* (010) 180° domain wall in orthorhombic Pca21 Hf₀.₅Zr₀.₅O₂, with the tetragonal pattern kept and the polar layers in register, cations ordered in planes that alternate along c, at -3% biaxial strain across the polar axis: LDA on r²SCAN+rVV10 geometries (remark: not checked against measurements; may be far too low, as this method favours a form midway through the step) barrier for the whole wall to move one step (with oxygen staying in its cation tetrahedron) 79.6 mJ/m²